First-principles data

crystal & case & method & remark & core-level Ge 3d5/2 binding energy (from the vacuum level of the adsorbate-free surface, calibrated to one measured line) [eV] & core-level Ge 3d5/2 binding-energy shift (relative to the substrate's own line) [eV] \\
\hline
bare Ge(100), with buckled dimers (p(2×2)) & surface Ge atom (bonded to 3 Ge, and to W of the adsorbate; 0.5 Å below the adsorbate-free surface's top heavy atom) beside intact adsorbed WF6, coverage 0.78 per nm² & HSE06 ΔSCF on r²SCAN+rVV10 geometries & its lab check passed, but had no case like this; partly dissociated, with a bond stretched by over 18%; a 3p hole stands in for the 3d one & 33.68 & -0.14 \\